Simulation summary

With r2SCAN, we obtain for a Ga atom (bonded to 4 O; 3.85 Å from the defect) at interstitial H (charge +1; as a hydroxyl; nearest metals Ga at 2.4 Å, Zn at 2.4 Å, Zn at 2.4 Å, Zn at 2.7 Å and Zn at 2.9 Å) in non-crystalline Ga-Zn oxide of metal composition Ga:Zn = 1:2 (remark: such values missed their lab check; a learned potential made the glass; includes a lasting rearrangement of the glass) a quadrupole interaction constant C_Q of the ⁷¹Ga nucleus of -7.5 MHz and an electric-field-gradient (EFG) asymmetry η of 0.75.
Calculations on the gas-phase dissociative electron attachment e⁻ + WO2Me → W(O)Me⁻ + O with r²SCAN-D4//ωB97X-D3(BJ) (remark: not checked against measurements) yield a thermodynamic threshold energy at 0 K of 6.54 eV.